Relaxed structures from a DFT study of these cases:
- an O vacancy with added N near the interface of amorphous Al2O3 on ZnO(11-20)
- an O vacancy near the interface of amorphous Al2O3 on ZnO(11-20)

They can include metastable forms and reference structures, such as a clean host or a free molecule. Learned potentials proposed many of the starting structures, and made any amorphous part.

A periodic cell (Al50NO138Zn64, charge -1), relaxed in r2SCAN:
253
Lattice="11.2082 0 0 0 10.4233 0 0 0 24.4161" pbc="T T T"
Zn 7.503 2.728 0.264
O 3.929 7.184 0.518
O 9.68 1.748 0.6
Zn 3.818 5.185 0.624
O 7.553 10.076 0.582
Zn 9.547 10.217 0.594
O 7.528 4.639 0.708
Zn 1.854 2.644 0.802
O 1.857 4.643 0.761
O 9.462 7.301 0.845
Zn 1.977 7.936 0.774
Zn 7.625 7.952 0.81
O 1.981 9.838 0.808
Zn 3.727 0.097 0.937
O 3.772 2.105 0.852
Zn 9.289 5.269 0.944
O 6.718 2.108 2.183
Zn 6.724 0.151 2.297
Zn 10.338 2.543 2.266
O 4.717 4.673 2.29
Zn 6.624 5.235 2.267
O 6.673 7.232 2.349
Zn 4.817 7.833 2.26
O 4.869 9.823 2.332
O 10.373 9.791 2.346
Zn 1.021 0 2.362
O 1.032 1.989 2.397
Zn 4.876 2.708 2.402
O 10.397 4.542 2.37
O 1.119 7.204 2.434
Zn 10.473 7.836 2.436
Zn 1.024 5.252 2.478
O 3.9 1.986 3.943
O 9.467 1.981 3.932
Zn 7.607 2.643 3.858
O 7.575 4.615 3.915
O 3.904 7.227 3.902
O 7.605 9.813 3.886
Zn 3.898 0.002 3.962
Zn 9.472 0.003 3.972
Zn 2.022 2.592 3.994
O 2.014 4.571 4.006
Zn 9.45 5.187 4.006
Zn 3.862 5.251 3.966
O 9.481 7.167 3.995
Zn 7.617 7.828 3.966
Zn 2.041 7.857 4.035
O 2.022 9.827 3.981
O 6.707 1.97 5.498
O 4.838 9.781 5.55
Zn 6.705 10.413 5.543
O 1.088 1.962 5.601
Zn 4.842 2.6 5.571
Zn 10.423 2.575 5.558
O 4.811 4.579 5.551
O 10.425 4.553 5.585
Zn 1.079 5.19 5.638
Zn 6.684 5.204 5.56
O 1.098 7.169 5.617
O 6.697 7.18 5.575
Zn 4.835 7.806 5.561
Zn 10.433 7.791 5.606
O 10.423 9.772 5.571
Zn 1.079 10.408 5.607
Zn 7.649 2.549 7.141
O 7.637 4.525 7.133
O 7.647 9.745 7.127
O 3.909 1.939 7.163
O 9.518 1.918 7.179
Zn 2.042 2.565 7.224
O 2.031 4.542 7.224
Zn 9.503 5.146 7.237
Zn 3.896 5.176 7.201
O 9.508 7.125 7.2
O 3.905 7.152 7.166
Zn 7.643 7.769 7.211
O 2.033 9.753 7.193
Zn 3.902 10.382 7.178
Zn 9.509 10.361 7.234
Zn 2.038 7.774 7.251
O 6.737 1.872 8.749
O 1.137 1.921 8.847
Zn 4.887 2.542 8.774
Zn 10.461 2.505 8.811
O 4.842 4.52 8.792
O 10.455 4.481 8.822
Zn 6.719 5.144 8.774
O 6.727 7.115 8.81
Zn 4.861 7.739 8.809
Zn 10.443 7.73 8.826
O 4.854 9.716 8.751
O 10.451 9.709 8.832
Zn 6.734 10.311 8.793
Zn 1.095 10.364 8.824
Zn 1.106 5.126 8.877
O 1.111 7.107 8.853
O 7.677 4.409 10.289
O 7.709 9.647 10.332
O 9.585 1.792 10.425
O 3.967 1.897 10.367
Zn 7.713 2.453 10.357
Zn 3.924 5.12 10.437
O 9.553 7.035 10.411
O 3.909 7.095 10.394
O 2.027 9.693 10.391
Zn 3.889 10.334 10.356
Zn 2.111 2.53 10.466
O 2.039 4.516 10.486
Zn 9.521 5.05 10.486
Zn 7.613 7.64 10.545
Zn 2.062 7.725 10.463
Zn 9.564 10.216 10.551
O 4.903 9.728 11.906
O 6.794 1.77 12.014
Zn 4.893 2.432 12.041
Zn 10.615 2.355 11.995
O 4.899 4.425 12.042
Zn 6.824 5.124 11.987
Zn 4.932 7.67 12.037
Zn 6.808 10.133 12.043
O 1.291 1.773 12.114
O 10.529 4.335 12.067
Zn 10.438 7.59 12.064
Zn 1.19 10.216 12.14
Zn 1.159 5.083 12.233
N 6.722 7.03 12.19
O 1.197 7.14 12.222
O 10.519 9.577 12.204
O 8.034 4.089 13.086
O 8.075 9.277 13.229
O 2.645 9.391 13.209
O 9.291 6.526 13.313
O 9.315 1.524 13.416
O 3.715 1.577 13.364
Al 7.752 2.413 13.387
O 2.486 4.145 13.373
O 3.719 6.729 13.374
Al 4.038 4.984 13.534
Al 4.147 10.29 13.485
Al 9.658 4.8 13.638
Al 7.82 7.542 13.558
Al 2.284 7.728 13.566
Al 2.167 2.388 13.691
Al 9.598 9.947 13.909
O 0.244 5.503 14.344
O 0.586 2.861 14.361
O 5.508 9.971 14.475
O 11.114 0.272 14.607
Al 10.4 1.949 14.848
O 6.794 1.99 14.8
O 4.916 4.203 14.841
O 9.974 8.394 14.878
O 9.522 3.706 15.085
Al 11.107 7.043 15.092
O 1.351 8.08 15.076
Al 1.291 4.326 15.318
Al 6.79 0.252 15.364
O 7.536 7.357 15.351
O 8.557 10.408 15.539
O 2.727 5.529 15.733
Al 0.979 9.819 15.702
O 2.425 0.313 15.776
O 2.511 2.972 15.813
Al 6.163 3.22 15.923
Al 3.787 4.143 16.248
O 6.861 4.865 16.244
O 4.968 7.701 16.331
Al 8.992 7.834 16.274
Al 6.324 6.547 16.409
O 10.147 1.831 16.619
O 10.295 6.645 16.62
Al 9.957 3.584 16.789
Al 3.157 1.503 16.859
O 4.667 2.677 16.928
O 0.355 4.358 16.897
Al 3.431 6.732 16.977
O 6.334 0.066 17.059
Al 9.455 0.207 17.094
O 11.085 9.743 17.221
O 7.277 2.756 17.343
O 4.531 5.36 17.481
Al 5.018 9.132 17.61
O 1.72 6.821 17.742
O 8.711 8.791 17.707
O 3.955 0.089 17.889
Al 7.404 4.585 17.911
Al 0.172 5.917 17.969
O 7.177 6.574 18.017
Al 7.008 1.267 18.21
O 9.175 4.44 18.159
O 2.139 1.613 18.449
O 3.864 7.907 18.405
O 8.661 0.751 18.626
O 2.756 4.167 18.897
Al 7.574 8.082 18.874
Al 11.088 9.044 18.864
Al 4.487 4.491 19.038
Al 1.304 3.063 19.105
O 10.675 7.318 19.127
Al 2.35 7.668 19.15
O 6.131 9.099 19.145
Al 2.82 0.154 19.201
O 6.247 4.172 19.237
O 1.618 9.259 19.325
O 10.849 2.399 19.38
O 0.369 4.771 19.419
Al 9.952 3.963 19.751
O 6.274 1.481 19.911
Al 9.664 1.274 20.089
O 10.372 9.961 20.209
O 8.629 2.788 20.331
Al 5.709 10.262 20.432
Al 6.952 3.137 20.516
O 2.178 6.662 20.501
O 8.141 7.731 20.506
Al 9.792 6.963 20.637
Al 2.304 4.821 20.671
O 3.905 10.316 20.67
O 4.177 4.737 20.792
O 1.741 3.056 20.888
O 9.454 5.24 20.92
O 6.858 4.385 21.813
O 11.015 7.624 21.778
O 6.627 9.665 21.832
O 1.367 0.18 22.047
O 10.125 1.194 21.988
Al 10.863 9.951 21.967
Al 5.268 5.092 22.108
O 5.441 6.854 22.148
Al 7.089 7.795 22.114
Al 1.63 1.987 22.218
Al 1.591 7.105 22.151
Al 3.126 10.129 22.344
O 1.817 5.285 22.375
Al 8.621 4.951 22.513
O 2.916 8.289 22.547
O 3.285 1.596 22.732
O 8.45 6.795 22.805
O 8.763 3.313 23.135
Al 10.105 2.285 23.386
Al 4.564 7.938 23.41
O 10.153 9.23 23.444
O 0.661 2.792 23.513
O 4.612 4.189 23.512
O 6.11 1.591 23.628
O 10.287 5.332 23.605
Al 10.211 7.366 23.555
O 4.503 9.827 23.578
Al 6.348 10.18 23.599
Al 4.541 2.413 23.676
Al 0.83 5.092 23.781
O 6.375 8.266 23.807
O 0.863 7 23.925

A periodic cell (Al50NO138Zn64, charge +1), relaxed in r2SCAN:
253
Lattice="11.2082 0 0 0 10.4233 0 0 0 24.4161" pbc="T T T"
Zn 7.506 2.688 0.277
O 3.921 7.175 0.522
O 9.655 1.752 0.601
Zn 3.812 5.176 0.613
O 7.547 10.064 0.599
Zn 9.537 10.215 0.591
Zn 1.847 2.633 0.802
O 1.853 4.632 0.765
O 7.545 4.586 0.771
Zn 1.967 7.921 0.77
Zn 7.62 7.942 0.811
O 1.981 9.818 0.846
Zn 3.726 0.088 0.928
O 3.765 2.096 0.855
Zn 9.299 5.255 0.933
O 9.452 7.286 0.852
O 6.701 2.09 2.213
Zn 4.803 7.824 2.25
Zn 6.71 0.135 2.304
Zn 10.325 2.54 2.266
O 4.712 4.666 2.293
Zn 6.612 5.228 2.283
O 4.856 9.812 2.341
O 1.017 1.982 2.402
Zn 4.861 2.697 2.401
O 10.391 4.537 2.385
O 1.103 7.199 2.444
O 6.663 7.217 2.359
Zn 10.46 7.83 2.435
O 10.36 9.788 2.355
Zn 1.008 10.419 2.372
Zn 1.021 5.245 2.468
O 9.457 1.98 3.944
Zn 7.596 2.637 3.866
O 7.568 4.613 3.933
O 3.892 7.224 3.907
O 7.596 9.806 3.908
Zn 3.886 0 3.955
Zn 9.46 0.003 3.971
O 3.886 1.984 3.954
Zn 2.009 2.589 3.991
O 2.005 4.57 4.012
Zn 3.853 5.248 3.957
Zn 9.446 5.185 4.001
O 9.469 7.168 4.009
Zn 7.605 7.824 3.967
Zn 2.028 7.853 4.033
O 2.009 9.823 3.998
O 6.699 1.973 5.518
Zn 6.693 10.416 5.549
O 1.079 1.965 5.612
Zn 4.831 2.601 5.567
Zn 10.416 2.578 5.558
O 4.805 4.583 5.552
O 10.416 4.558 5.595
Zn 1.072 5.193 5.629
Zn 6.673 5.207 5.563
O 1.084 7.174 5.629
O 6.685 7.184 5.591
Zn 4.821 7.81 5.551
Zn 10.421 7.796 5.608
O 4.828 9.785 5.554
O 10.409 9.777 5.584
Zn 1.068 10.413 5.61
Zn 7.648 2.555 7.145
O 7.634 4.536 7.141
O 7.64 9.754 7.146
O 3.903 1.949 7.171
O 9.517 1.929 7.194
Zn 2.034 2.571 7.227
O 2.022 4.551 7.226
Zn 3.885 5.181 7.19
Zn 9.503 5.153 7.235
O 9.498 7.136 7.217
O 3.89 7.159 7.167
Zn 7.637 7.782 7.208
O 2.018 9.76 7.205
Zn 3.887 10.393 7.168
Zn 9.504 10.373 7.238
Zn 2.023 7.782 7.253
O 4.851 9.73 8.741
O 6.741 1.891 8.763
Zn 10.463 2.514 8.821
Zn 4.887 2.554 8.771
O 4.844 4.535 8.783
O 10.447 4.496 8.832
Zn 6.715 5.15 8.768
O 6.722 7.127 8.823
Zn 10.436 7.743 8.834
Zn 4.852 7.756 8.786
O 10.441 9.716 8.845
Zn 6.725 10.332 8.802
Zn 1.087 10.375 8.834
O 1.137 1.929 8.86
Zn 1.102 5.129 8.873
O 1.097 7.116 8.869
O 7.675 4.433 10.294
O 7.693 9.657 10.348
Zn 3.887 10.358 10.34
O 9.589 1.804 10.436
O 3.98 1.913 10.372
Zn 7.721 2.465 10.369
Zn 3.918 5.12 10.424
O 3.92 7.103 10.383
O 9.519 7.054 10.417
O 2.039 9.698 10.39
Zn 2.115 2.534 10.483
O 2.045 4.522 10.473
Zn 9.526 5.057 10.5
Zn 2.064 7.735 10.469
Zn 7.617 7.677 10.519
Zn 9.56 10.231 10.57
O 4.908 9.718 11.878
O 6.802 1.781 12.02
Zn 4.903 2.449 12.049
Zn 10.64 2.356 12.01
O 4.913 4.448 12.03
Zn 6.819 5.112 11.985
Zn 4.915 7.707 12.001
O 1.315 1.774 12.129
O 10.538 4.339 12.061
Zn 10.453 7.591 12.081
Zn 6.804 10.168 12.09
Zn 1.165 5.079 12.226
N 6.715 7.024 12.181
O 1.217 7.14 12.225
O 10.541 9.574 12.195
Zn 1.206 10.227 12.154
O 8.037 4.092 13.075
O 9.243 6.505 13.227
O 8.109 9.249 13.181
O 2.673 9.388 13.197
O 2.499 4.156 13.347
O 9.325 1.515 13.41
O 3.74 1.582 13.363
Al 7.77 2.419 13.399
O 3.769 6.752 13.353
Al 4.046 4.994 13.535
Al 4.164 10.298 13.479
Al 9.665 4.803 13.637
Al 7.834 7.545 13.582
Al 2.307 7.732 13.57
Al 2.196 2.398 13.739
Al 9.616 9.931 13.906
O 0.579 2.875 14.34
O 0.224 5.528 14.342
O 5.587 9.969 14.388
O 11.129 0.26 14.602
Al 10.408 1.943 14.843
O 6.807 1.991 14.803
O 4.929 4.208 14.827
O 9.974 8.341 14.843
O 9.52 3.703 15.077
O 1.388 8.098 15.087
Al 11.162 7.054 15.151
Al 1.276 4.335 15.312
O 7.535 7.343 15.347
Al 6.809 0.258 15.366
O 8.572 10.379 15.516
O 2.453 0.339 15.733
O 2.729 5.54 15.699
Al 1.002 9.837 15.712
O 2.52 2.974 15.754
Al 6.172 3.219 15.929
Al 3.791 4.149 16.229
O 6.866 4.863 16.245
O 4.969 7.711 16.319
Al 8.995 7.814 16.276
Al 6.314 6.539 16.419
O 10.144 1.819 16.606
O 10.308 6.648 16.64
Al 9.957 3.574 16.788
Al 3.175 1.506 16.857
O 4.661 2.68 16.909
O 0.357 4.355 16.886
O 6.331 0.067 17.045
Al 3.434 6.739 16.973
Al 9.458 0.191 17.093
O 11.099 9.735 17.211
O 7.277 2.749 17.344
O 4.534 5.363 17.459
Al 5.024 9.124 17.62
O 1.728 6.817 17.733
O 8.718 8.794 17.695
O 3.946 0.076 17.866
Al 7.412 4.584 17.913
Al 0.182 5.911 17.987
O 7.187 6.582 18.011
Al 7.01 1.26 18.213
O 9.181 4.434 18.155
O 2.145 1.612 18.427
O 3.875 7.895 18.407
O 8.665 0.747 18.62
O 2.761 4.164 18.881
Al 7.584 8.087 18.876
Al 11.1 9.043 18.867
Al 4.488 4.499 19.032
Al 1.31 3.056 19.105
O 10.688 7.318 19.129
O 6.141 9.109 19.14
Al 2.825 0.155 19.196
O 6.247 4.175 19.228
Al 2.357 7.664 19.151
O 1.629 9.258 19.315
O 10.852 2.392 19.373
O 0.377 4.761 19.418
Al 9.957 3.957 19.749
O 6.275 1.48 19.908
Al 9.666 1.269 20.089
O 10.378 9.959 20.207
O 8.632 2.787 20.332
Al 5.715 10.262 20.439
Al 6.95 3.136 20.509
O 2.172 6.657 20.498
O 8.146 7.731 20.509
Al 9.797 6.965 20.635
Al 2.306 4.816 20.669
O 3.908 10.316 20.663
O 4.176 4.738 20.785
O 1.75 3.047 20.882
O 9.46 5.239 20.913
O 6.858 4.385 21.805
O 11.012 7.623 21.785
O 6.624 9.658 21.84
O 10.117 1.189 21.991
Al 10.861 9.945 21.971
O 1.364 0.177 22.053
Al 5.265 5.089 22.103
Al 7.085 7.789 22.115
Al 1.631 1.984 22.218
O 5.438 6.85 22.15
Al 1.589 7.098 22.151
Al 3.124 10.124 22.335
O 1.818 5.277 22.373
Al 8.615 4.949 22.49
O 2.91 8.284 22.55
O 3.285 1.589 22.735
O 8.441 6.783 22.813
O 8.748 3.316 23.14
Al 10.098 2.284 23.383
Al 4.557 7.93 23.409
O 0.655 2.792 23.513
O 4.618 4.183 23.514
O 10.151 9.224 23.454
O 10.283 5.317 23.607
Al 10.208 7.36 23.556
O 4.496 9.821 23.582
Al 6.343 10.168 23.606
O 6.11 1.58 23.65
Al 4.54 2.407 23.678
Al 0.828 5.072 23.775
O 6.369 8.258 23.816
O 0.856 6.985 23.93

A periodic cell (Al50NO138Zn64, charge +1), relaxed in r2SCAN:
253
Lattice="11.2082 0 0 0 10.4233 0 0 0 24.4161" pbc="T T T"
Zn 7.54 2.709 0.273
O 3.945 7.175 0.526
O 9.682 1.746 0.59
Zn 3.834 5.178 0.632
O 7.575 10.073 0.61
Zn 9.565 10.213 0.593
O 7.554 4.623 0.698
Zn 1.878 2.634 0.802
O 1.881 4.627 0.761
O 9.481 7.284 0.849
Zn 1.996 7.926 0.777
O 1.998 9.831 0.777
O 3.793 2.094 0.86
Zn 9.31 5.258 0.942
Zn 7.652 7.956 0.855
Zn 3.741 0.088 0.953
O 6.73 2.097 2.182
Zn 6.736 0.144 2.32
Zn 10.351 2.535 2.254
O 4.738 4.664 2.294
Zn 6.646 5.22 2.256
Zn 4.835 7.817 2.268
O 4.887 9.806 2.334
O 10.392 9.777 2.337
Zn 1.038 10.409 2.336
O 1.04 1.971 2.38
Zn 4.894 2.701 2.407
O 10.417 4.529 2.365
O 1.136 7.191 2.429
O 6.689 7.214 2.37
Zn 10.492 7.825 2.436
Zn 1.041 5.241 2.469
O 3.908 1.975 3.942
O 9.47 1.968 3.911
Zn 7.615 2.633 3.851
O 7.587 4.603 3.919
O 3.921 7.214 3.915
O 7.618 9.795 3.903
Zn 9.481 10.416 3.948
Zn 2.033 2.58 3.964
O 2.03 4.558 3.999
Zn 3.877 5.239 3.962
Zn 9.46 5.176 3.985
O 9.491 7.153 3.988
Zn 2.06 7.847 4.019
Zn 7.628 7.812 3.984
O 2.037 9.814 3.961
Zn 3.911 10.415 3.952
O 6.705 1.958 5.492
Zn 10.425 2.571 5.517
Zn 6.69 5.194 5.549
O 4.85 9.769 5.542
Zn 6.714 10.401 5.545
O 1.084 1.95 5.568
Zn 4.846 2.594 5.557
O 10.434 4.546 5.576
O 4.819 4.572 5.561
Zn 1.086 5.184 5.609
O 1.11 7.161 5.607
O 6.711 7.169 5.606
Zn 4.852 7.797 5.56
Zn 10.444 7.783 5.58
O 10.432 9.76 5.553
Zn 1.084 10.399 5.569
O 9.499 1.919 7.137
Zn 7.633 2.546 7.12
Zn 3.91 10.389 7.142
O 3.906 1.945 7.162
Zn 2.044 2.571 7.155
O 2.04 4.543 7.212
O 7.627 4.526 7.153
Zn 9.494 5.148 7.195
Zn 3.905 5.175 7.193
O 3.944 7.149 7.196
O 9.506 7.124 7.184
Zn 2.081 7.778 7.198
Zn 7.643 7.766 7.23
O 7.643 9.738 7.154
O 2.044 9.752 7.166
Zn 9.501 10.366 7.179
O 6.713 1.865 8.737
Zn 10.449 2.525 8.729
Zn 10.494 7.757 8.739
O 4.835 9.736 8.734
O 1.116 1.926 8.782
Zn 4.871 2.542 8.763
O 4.829 4.521 8.818
O 10.45 4.494 8.8
Zn 1.097 5.141 8.824
Zn 6.696 5.16 8.759
O 1.148 7.117 8.816
Zn 4.875 7.77 8.828
O 10.467 9.729 8.786
Zn 6.718 10.3 8.803
Zn 1.113 10.372 8.771
O 6.748 7.133 8.894
O 9.52 1.839 10.341
Zn 7.66 2.511 10.304
Zn 2.089 2.571 10.334
O 7.639 4.468 10.323
Zn 3.881 10.38 10.347
O 3.941 1.944 10.397
Zn 3.907 5.108 10.44
Zn 9.504 5.076 10.425
O 3.921 7.081 10.43
O 9.668 7.055 10.359
Zn 2.067 7.749 10.395
O 7.728 9.624 10.358
O 2.008 9.713 10.392
Zn 9.553 10.283 10.433
O 2.007 4.55 10.484
Zn 7.754 7.642 10.522
O 4.987 9.658 11.732
Zn 10.512 2.384 11.895
O 1.193 1.83 11.98
O 6.753 1.806 11.968
Zn 6.755 5.055 12.03
Zn 10.453 7.708 11.996
Zn 6.76 10.194 11.98
Zn 4.849 2.393 12.091
O 10.472 4.348 12.051
O 4.859 4.485 12.117
Zn 1.07 5.169 12.139
Zn 4.543 7.93 12.098
Zn 1.14 10.249 12.088
O 1.172 7.203 12.214
O 10.401 9.681 12.162
N 7.452 6.86 12.379
O 8.935 6.456 12.941
O 7.976 4.041 13.132
O 2.6 9.441 13.232
O 9.322 1.541 13.396
O 3.56 1.693 13.415
Al 7.717 2.363 13.362
Al 2.021 2.524 13.426
O 2.38 4.289 13.409
O 3.692 6.814 13.407
O 7.766 9.56 13.537
Al 9.58 4.756 13.611
Al 3.987 5.053 13.613
Al 2.198 7.777 13.591
Al 8.058 7.805 13.89
Al 9.571 10.06 13.893
Al 3.695 0.09 14.168
O 0.582 2.902 14.348
O 0.013 5.622 14.287
O 9.797 8.268 14.407
O 11.15 0.281 14.58
O 5.265 10.05 14.604
O 6.754 1.906 14.743
Al 10.398 1.968 14.849
O 4.912 4.235 14.875
O 9.508 3.683 15.088
Al 10.971 7.15 15.114
O 1.246 8.14 15.089
Al 6.84 0.101 15.213
Al 1.305 4.386 15.263
O 7.552 7.26 15.481
O 8.679 0.057 15.574
O 2.567 0.323 15.645
O 2.768 5.591 15.683
Al 1.012 9.88 15.702
Al 6.127 3.13 15.877
O 2.44 3.058 15.995
Al 3.774 4.172 16.298
O 4.955 7.679 16.308
O 6.868 4.771 16.389
Al 6.229 6.438 16.537
O 10.287 1.868 16.639
O 10.268 6.738 16.661
Al 10.068 3.614 16.76
O 0.357 4.526 16.796
Al 8.694 7.461 16.837
Al 3.165 1.58 16.904
O 4.668 2.687 16.916
Al 3.451 6.779 16.979
O 6.426 10.295 16.973
Al 9.543 0.242 17.116
O 11.192 9.782 17.194
O 7.233 2.501 17.267
O 4.6 5.418 17.486
Al 5.055 9.146 17.57
O 1.776 6.861 17.738
O 3.963 0.102 17.84
Al 7.465 4.12 17.896
O 7.323 6.903 17.941
O 8.917 8.866 17.871
Al 0.248 5.951 17.989
O 9.187 4.344 18.125
Al 7 1.053 18.222
O 3.925 7.937 18.428
O 2.154 1.6 18.455
O 8.702 0.764 18.639
Al 11.071 9.028 18.842
O 2.828 4.17 18.891
Al 7.631 8.324 19.011
Al 4.552 4.503 19.052
O 10.717 7.283 19.141
Al 2.846 0.135 19.2
Al 1.357 3.059 19.154
O 6.301 4.113 19.216
Al 2.403 7.687 19.178
O 6.16 9.265 19.179
O 0.393 4.732 19.343
O 1.631 9.255 19.305
O 10.906 2.379 19.441
Al 9.991 3.944 19.753
O 6.293 1.479 19.932
Al 9.698 1.263 20.124
O 10.397 9.944 20.208
O 8.652 2.79 20.305
O 2.209 6.643 20.497
Al 5.697 10.318 20.535
Al 6.981 3.108 20.566
O 8.18 7.782 20.565
Al 2.412 4.822 20.718
Al 9.819 6.965 20.669
O 3.9 10.326 20.682
O 4.261 4.755 20.792
O 1.823 3.075 20.903
O 9.498 5.235 20.905
O 6.897 4.394 21.806
O 11.056 7.635 21.779
O 6.649 9.671 21.874
O 1.381 0.186 22.05
O 10.127 1.168 21.991
Al 10.887 9.928 21.973
Al 5.322 5.099 22.145
Al 1.662 1.988 22.227
O 5.476 6.86 22.167
Al 1.621 7.101 22.164
Al 7.12 7.798 22.174
O 1.878 5.285 22.391
Al 3.128 10.125 22.377
Al 8.671 4.943 22.517
O 2.942 8.284 22.543
O 3.31 1.589 22.745
O 8.493 6.782 22.803
O 8.782 3.295 23.104
Al 10.121 2.274 23.38
Al 4.587 7.937 23.429
O 0.675 2.799 23.497
O 4.64 4.183 23.517
O 10.171 9.217 23.451
O 6.135 1.587 23.626
O 10.315 5.314 23.595
Al 10.241 7.359 23.573
O 4.524 9.82 23.589
Al 6.369 10.178 23.64
Al 4.567 2.407 23.692
Al 0.858 5.069 23.779
O 6.401 8.258 23.843
O 0.885 6.984 23.926
